Simulation summary

We ran optB88-vdW on Ti on the Zr site in Zr$_2$Pd$_9$Ga (P4/mmm) (1/4 substitution) and found that its electronic density of states near the Fermi level (within about 0.4 eV) is 0.373 states/eV per atom.
When B20 NiSi (P2$_1$3) is calculated with rMS-RPBEl, the electronic density of states near the Fermi level (within about 0.4 eV) is 0.344 states/eV per atom.
When Pt$_2$Cu(100) (Pnma) (7.6 Å thick) is calculated with HISS+SOC, the electronic density of states near the Fermi level (within about 0.2 eV) is 0.537 states/eV per atom.
We ran GGA-PBEsol on Rb$_6$In$_5$GeAs$_6$ (C2/m) (closely spaced dopants) (remark: doubtful) and found that its energy of the pair relative to the two isolated defects is -0.126 eV.
We ran GGA-PBEsol on TiGaF6 (R-3) and found that its electronic density of states near the Fermi level (within about 0.4 eV) is 0.480 states/eV per atom, its spin polarization ratio near the Fermi energy is 97.45 % and its largest single-site spin moment (m$_{max}$) is 0.758 Bohr magnetons.
When MgFeIr$_2$(110) (Fm-3m) (8.5 Å thick) is calculated with MVS, the electronic density of states near the Fermi level (within about 0.2 eV) is 0.597 states/eV per atom, the spin polarization ratio near the Fermi energy is -25.34 % and the largest single-site spin moment (m$_{max}$) is 3.408 Bohr magnetons.
We ran GGA-PBEsol on GdCuIn (P-62m) (remark: without LO-TO splitting) and found that its maximum zone-center phonon frequency (no LO-TO splitting) is 183 1/cm.
When Cd on the In site (site 4 of 5) in In$_5$Ga$_2$As$_7$ (Cm) (1/15 substitution) is calculated with r²SCAN, the lattice parameter a is 7.322 Å, the lattice constant b is 4.228 Å, the c-axis length is 24.34 Å, the average distance from the dopant site to its 4 nearest neighbors is 2.615 Å and the ΔV$_{atom}$/V$_{atom}$ is -0.240 %.
We ran vdW-DF on a thin film exposing the (001) face of La$_3$Pt$_2$Cu$_4$ (~8 Å thick ({10-11} of the parent hexagonal lattice)) and found that its workfunction is 2.85 eV.
When a neutral H self-interstitial in H$_2$HgNCl (Pmma) (simulation box of 40 atoms) is calculated with rVV10, the maximum atomic displacement in the host lattice is 1.839 Å.
When a neutral vacancy on the Ga sublattice (next to 2 As and 2 N) in Ga$_2$NAs (Cm) (32-atom supercell, referenced to the pure elements) is calculated with r²SCAN, the E$_{form}$ is 1.30 eV.
We ran HSE on CaY$_2$Pd(110) (P4/mmm) (5.0 Å thick) and found that its workfunction is 2.85 eV.
When IrCu$_3$(100) (P4/nmm) (8.0 Å thick) is calculated with SG4, the workfunction is 4.62 eV.
We ran PBEsol+DMFT on V$_3$S$_4$(110) (C2/m) (12.2 Å thick) (remark: not the ground state) and found that its calculated energy gap is 0.00 eV.
We ran r2SCAN+D3(BJ) on an ultrathin sheet of Sn$_2$TeSe$_6$ (C2/m) (1L) and found that its cleavage energy is 0.30 J/m2.
We ran r2SCAN+D3(BJ) on a neutral vacancy on the C sublattice (site 4 of 5) in MgC$_5$P$_2$H$_{16}$O$_9$Cl$_2$ (P-1) (simulation box of 70 atoms) and found that its maximum atomic displacement in the host lattice is 1.442 Å.